Computed values

tetragonal CaPd2InGa (#129)
functional: PBEsol
density of states within about 0.2 eV of the Fermi level: 0.501 states/eV per atom

orthorhombic La2Ni2Au (#65)
functional: r²SCAN
density of states within about 0.4 eV of the Fermi level: 0.755 states/eV per atom